DFT results

Formula; Space group; Case; Functional; Remark; Result
MoWCo6; P-6m2; -; DFT-PBE; -; "DOS near EF (about ±0.2 eV) 0.711 states/eV per atom; degree of spin polarisation around EF -11.51 %; largest on-site spin moment 0.396 μ_B"
Hf2RuNiSi2; R-3m; at 1.5 GPa; DFT-PBE; -; DOS near EF (about ±0.2 eV) 0.270 states/eV per atom
HfGe3Se6S2; -; nanosheet; DFT (r2SCAN); -; DOS near EF (about ±0.2 eV) 0.194 states/eV per atom
rhombohedral nickel subselenide; -; (0001)-plane biaxial strain: -1.5%; DFT-PBE; -; "DOS near EF (about ±0.2 eV) 0.432 states/eV per atom; E_strain 5.450 meV per atom; mean in-plane stress σ∥ (positive = tensile) -3.769 GPa"
WMoRu5Ir; Amm2; -; DFT-PBEsol; -; DOS near EF (about ±0.2 eV) 0.844 states/eV per atom
V2RuFe; P4/mmm; (100)-plane biaxial strain: -0.8%; LAK; doubtful; "DOS near EF (about ±0.2 eV) 0.923 states/eV per atom; degree of spin polarisation around EF 11.02 %; largest on-site spin moment 2.274 μ_B"
YC2 (yttrium dicarbide); I4/mmm; -; DFT-PBE; -; "DOS near EF (about ±0.2 eV) 0.429 states/eV per atom; average Fermi velocity 5.650 10⁵ m/s; direction-averaged Drude plasma frequency 6.582 eV; ωp (basal plane) 7.861 eV; c-axis Drude plasma frequency 2.524 eV; (ρλ)_avg over directions 8.294 10⁻¹⁶ Ω m²"
FePtNi2; Pmmm; (001)-plane biaxial strain: +0.8%; DFT (r2SCAN); -; "DOS near EF (about ±0.2 eV) 0.798 states/eV per atom; average Fermi velocity 3.328 10⁵ m/s; degree of spin polarisation around EF -60.87 %; largest on-site spin moment 3.153 μ_B"
RuCu; C2/m; on the lattice of NiCu; DFT-PBE; -; "DOS near EF (about ±0.2 eV) 0.732 states/eV per atom; average Fermi velocity 3.589 10⁵ m/s"
MnRuAs; P-62m; +3% biaxial strain in the (0001) plane; DFT-PBEsol; -; "DOS near EF (about ±0.2 eV) 0.595 states/eV per atom; degree of spin polarisation around EF -69.82 %; largest on-site spin moment 3.462 μ_B; E_strain 19.56 meV per atom; mean in-plane stress σ∥ (positive = tensile) 6.263 GPa"
MnP-type platinum monogermanide; -; (001)-plane biaxial strain: +0.5%; DFT-PBE; -; "DOS near EF (about ±0.2 eV) 0.272 states/eV per atom; E_strain 0.588 meV per atom; mean in-plane stress σ∥ (positive = tensile) 1.027 GPa"
TiAs (titanium monoarsenide); P63/mmc; under +4.5% shear between [1-100] and [11-20]; DFT-PBEsol; -; "DOS near EF (about ±0.2 eV) 0.422 states/eV per atom; E_strain 6.319 meV per atom; shear stress 2.665 GPa"
Mg3Sb2P4; P-43m; +3.6% (001) biaxial strain, out-of-plane dimension fixed; DFT-PBEsol; -; "DOS near EF (about ±0.2 eV) 0.198 states/eV per atom; E_strain 21.58 meV per atom; mean in-plane stress σ∥ (positive = tensile) 3.593 GPa"
L12 TiPd3; Pm-3m; on the lattice of FePd3; r2SCAN+rVV10; doubtful; DOS near EF (about ±0.2 eV) 0.286 states/eV per atom
Fe2Co; Fmmm; (010)-plane biaxial strain: +0.75%; DFT (LDA); -; "DOS near EF (about ±0.2 eV) 0.647 states/eV per atom; average Fermi velocity 4.085 10⁵ m/s; degree of spin polarisation around EF -43.66 %; largest on-site spin moment 2.560 μ_B"
WHfS2Te2; P-6m2; (0001)-plane biaxial strain: +0.5%; DFT (LDA); -; DOS near EF (about ±0.2 eV) 0.408 states/eV per atom